Calculated properties

Calculations on hexagonal Ce₅GeSb₃ (No. 193) with DFT-r2SCAN yield a formation energy of -1.16 eV per atom.
Calculations on triclinic Cd₁₅Be₈AuO₂₄ (No. 1) with DFT-r2SCAN yield a formation energy of -1.67 eV per atom.
Calculations on chalcopyrite CuBS₂ with DFT-HSE06 yield a formation energy of -0.46 eV per atom.
Calculations on monoclinic Sr₂Bi₂O₂Te₃ (No. 12) with DFT-r2SCAN yield a formation energy of -1.53 eV per atom.
Calculations on Zn2GeSe4 (I-42m) with DFT-HSE06 yield a formation energy of -0.62 eV per atom.
With DFT-r2SCAN, we obtain for Zn2InPN4 (Pmn21) a formation energy of -0.46 eV per atom.
Calculations on rhombohedral NaInO₂ (No. 166) with HSE06+D3 yield a formation energy of -1.80 eV per atom.
With r2SCANh, we obtain for triclinic Ag₇Cd₄NiGe₄S₁₆ (No. 1) a formation energy of -0.48 eV per atom.
Calculations on hexagonal V₆₄Si₃₁C₃₂Sb (No. 187) with DFT-PBEsol yield a formation energy of -0.62 eV per atom.
With DFT-r2SCAN, we obtain for tetragonal Ag₂BeSnS₄ (No. 121) a formation energy of -0.51 eV per atom.
Calculations on MnGe2Se4 (P21/m) with r2SCAN+rVV10 yield a formation energy of -0.38 eV per atom.
With DFT-r2SCAN, we obtain for orthorhombic ErFe₄Ge₂ (No. 58) a formation energy of -0.30 eV per atom.
Calculations on NbTe2 (P63/mmc) (no spin) with r2SCAN+D4 yield a formation energy of -0.53 eV per atom.
Calculations on trigonal Ti₅Rh₆In (No. 164) with r2SCAN+rVV10 yield a formation energy of -0.77 eV per atom.
Calculations on monoclinic Ca₅Si₂N₆ (No. 12) with DFT-HSE06 yield a formation energy of -1.18 eV per atom.
With r2SCAN+U, we obtain for triclinic Sr₄Mg₃CdCo₄(PO₄)₈ (No. 1) a formation energy of -2.68 eV per atom.